Nb2MnSi2 [P4/mbm], Ge substituting for Si, 1 in 12 by HSE06 hybrid DFT (remark: not the ground state) → density of states within about 0.4 eV of the Fermi energy 0.314 states/eV per atom, spin polarisation near the Fermi level 52.31 %, total magnetization of the cell 19.18 μ_B, largest on-site spin moment 3.933 μ_B
trigonal CuAu2Y3Mg3 [P31m, trigonal] by r2SCAN meta-GGA → density of states within about 0.4 eV of the Fermi energy 0.738 states/eV per atom